First-principles data

According to PBE+D3(BJ), a sheet of Sc2F3Br3 (R3) (1 layer) (remark: doubtful) has an IP of 6.22 eV.

According to PW91, the (10-10) surface of 4H-SiC (P63mc) (10.7 Å film, hydrogen-capped) has an IP of 5.04 eV.

At the HSE06@PBE level, a 2D sheet of HfSSe (#156) (1L) shows an IP of 6.19 eV.

As measured, HgS (phase not stated) has an ionisation energy of 5.9 eV (photoelectric threshold). At the r²SCAN level, a (1 1 0)-oriented β-HgS surface (#216) (d_slab = 4.2 Å) shows an IP of 5.75 eV.

In the lab, CdTe (F-43m) shows an ionisation energy of 5.7 eV. At the HSE06@PBE level, a (11-20)-oriented wurtzite CdTe surface (#186) (d_slab = 9.2 Å) shows an IP of 5.83 eV.

At the LDA level, a 2D sheet of monoclinic InSe (3L) shows an IP of 5.69 eV.

According to HSE, Bi substituting for Se (site 4 of 5) in a sheet of Sn3SSe5 (1 in 15) (remark: doubtful) has an IP of 5.46 eV.

Experimentally, AlN (P63mc) has an ionisation energy of 9.5 eV (air-exposed epitaxial film, unchanged after sputter and anneal, synchrotron ARUPS). According to PBE0@PBE, the (10-10) surface of wurtzite AlN (P63mc) (5.4 Å film) has an IP of 6.95 eV.

According to r2SCAN+D4, a (11-20)-oriented MgZnSe2 surface (#156) (d_slab = 8.3 Å) has an IP of 6.30 eV.

At the LDA level, a (1 1 1)-oriented antifluorite K2Se surface (d_slab = 4.3 Å) shows an IP of 3.53 eV.

At the r2SCAN+rVV10 level, a sheet of InGa2Se2S (Cm) (1 layer) shows an IP of 6.19 eV.

According to PBE0@PBE, a (1 0 0)-oriented Cs2S3 surface (#36) (d_slab = 7.6 Å) has an IP of 5.30 eV.